Q: What does PBEsol ΔSCF on r2SCAN+rVV10 geometries give for a C atom (in C6H16HfN2; bonded to 3 H and N; one of 2 alike) of the adsorbed product of the step O-H* + O-Hf(NEtMe)3* → (O)2Hf(NEtMe)2* + HNEtMe (earlier: Hf(NEtMe)4 binds at O-H and loses NEtMe as HNEtMe) on (101) surface of α-cristobalite SiO₂ with a single-silanol density of 4.9 nm⁻² (coverage 0.61 per nm²) (remark: not checked against measurements; the product may have lower forms)?
A: The core-level C 1s binding-energy shift (relative to C bonded to 3 H and N in gaseous Hf(NEtMe)4, a mean over 4 such atoms) is 0.42 eV.